Calculated properties

Within hybrid DFT (HSE06), a neutral nickel antisite on the iron site (Ni$_\text{Fe}$) (next to 1 Co, 5 Fe and 2 Ni) in Co$_2$Fe$_5$Ni (Pm) (cell size N$_{atoms}$ = 32) is found to have a density of states within about 0.4 eV of the Fermi level of 0.333 states/eV per atom, a spin polarisation near the Fermi level of -33.39 %, a net spin moment of the cell of 74.83 μB and a largest spin moment on one atom of 3.221 μB.
Within DFT (r2SCAN), HfRh$_5$Y$_4$ (P4/mmm) is found to have a density of states within about 0.2 eV of the Fermi level of 0.464 states/eV per atom.
Within DFT-PBEsol, a neutral Cu interstitial in CoCu3In6 (P3m1) (30-atom cell, from the pure elements) is found to have a defect formation energy of 0.82 eV.
the BaFeH$_8$Mg$_2$(10$\bar{1}$0) surface (P$\bar{3}$m1) (t$_{film}$ = 7.8 Å) was studied in HISS (remark: doubtful: it includes the strain energy of another functional's geometry), where its surface energy equals 0.48 J/m².
Within WC, S substituting for As (site 6 of 6) in GaAlBAs3 (Pm) (1 in 24) (remark: doubtful: it includes the strain energy of another functional's geometry) is found to have a substitution energy of 0.48 eV.
Within MS1, BaPb$_4$S$_4$Te (Imm2) (remark: doubtful: it includes the strain energy of another functional's geometry) is found to have an energy of mixing from BaPb4Te5 and BaPb4S5 in the Immm structure of 7.323 meV/atom.
Within PET-OMat-S+D3(BJ) (machine-learned potential), As$_3$Bi$_5$Te$_6$ (Pm) is found to have an energy of formation of -0.05 eV per atom.
As measured, As2SnZn (I-42d) has a band gap of 0.7 eV. Within GW (G0W0 from r²SCAN), chalcopyrite As$_2$SnZn (I$\bar{4}$2d) is found to have a computed widest gap near the Fermi level of 0.522 eV and a computed gap between filled and empty levels of 0.522 eV.
the CrRbSe$_2$(11$\bar{2}$0) surface (R$\bar{3}$m) (t$_{film}$ = 7.6 Å) was studied in r²SCAN+rVV10, where its surface energy equals 0.61 J/m².
Iron on the gallium site (Fe$_\text{Ga}$) in AuGa$_2$Se$_4$ (P$\bar{4}$2m) (1 out of 8) was studied in HSE12s, where its density of states within about 0.4 eV of the Fermi level equals 0.327 states/eV per atom.
Zinc on the aluminum site (Zn$_\text{Al}$) (9-fold site) in Al$_6$IrLa (P4/mmm) (1 out of 24) was studied in hybrid DFT (HSE06), where its substitution energy equals 0.66 eV.
Within hybrid DFT (HSE06), the Ag$_2$Au(100) surface (Immm) (t$_{film}$ = 7.1 Å) is found to have a computed band gap of 0.00 eV.
A neutral N interstitial in Mg2YPd5 (I4/mmm) (32-atom cell) was studied in DFT (r2SCAN), where its largest shift of a host atom equals 0.126 Å.
Within DFT (LDA), vanadium on the platinum site in pyrite-type N$_2$Pt (1 out of 8) (remark: doubtful: it includes the strain energy of another functional's geometry) is found to have a substitution energy of -0.37 eV.
A (110) slab of ordered Rb$_{0.2}$K$_{0.8}$F (t$_{film}$ ≈ 11 Å, surface ∥ parent {321}_cubic) was studied in HISS, where its ionization potential equals 7.58 eV.
Mn substituting for Pt in L12 TiPt3 (Pm-3m) (1 in 24) was studied in DFT (r2SCAN), where its density of states within about 0.4 eV of the Fermi level equals 0.568 states/eV per atom, its spin polarisation near the Fermi level equals -40.50 % and its largest spin moment on one atom equals 3.633 μB.
Au$_3$Y (Pmmn) was studied in OFR2, where its density of states within about 0.2 eV of the Fermi level equals 0.313 states/eV per atom.
PbGeSi14C4 (P1) was studied in GFN1-xTB (tight binding), where its energy of mixing from GeSi7C2 and PbSi7C2 in the Cm structure equals -3.728 meV/atom.
the CoHf$_2$Ni$_6$(001) surface (C2/m) (t$_{film}$ = 11.9 Å) was studied in HISS, where its computed band gap equals 0.00 eV.
A (001) film of Ta4Au (about 11 Å thick ({110} on the underlying cubic axes)) was studied in BLYP, where its density of states within about 0.2 eV of the Fermi level equals 0.842 states/eV per atom.
Cs2NH5 (Cm) was studied in DFT-PBEsol, where its volume equals 19.5 Å³ per atom.
Bismuth on the arsenic site (Bi$_\text{As}$) in AsGe$_2$La$_4$ (I$\bar{4}$2d) (1 out of 4) was studied in SevenNet-l3i5 (machine-learned potential), where its substitution energy equals 1.05 eV.
As substituting for Si (next to 3 Ni and 6 Ta) in TaNiSi (P-62m) (11.1% As) was studied in DFT (r2SCAN), where its lattice constant a equals 6.155 Å, its lattice constant c equals 3.678 Å, its mean distance from the doped site to its 9 nearest neighbours equals 2.558 Å and its change in volume per atom equals 0.576 %.
HfOsP (P31m) was studied in hybrid DFT (HSE06), where its density of states within about 0.4 eV of the Fermi level equals 0.339 states/eV per atom.